{"compound": "IrO2", "space_group": "P42/mnm", "system": "dissolved Al, rich limits set by the pure elements or spontaneous vacancies, ignoring other compounds", "method": "optB86b-vdW on r²SCAN geometries", "remark": "the same calculation in r2SCAN missed its lab check", "equilibrium activation energy for diffusion by the Ir vacancy mechanism, relative to its most stable site (Ir-rich limit) [eV]": 7.60, "equilibrium Ea for Ir-vacancy-assisted diffusion from the ground-state site, O-rich [eV]": 4.76}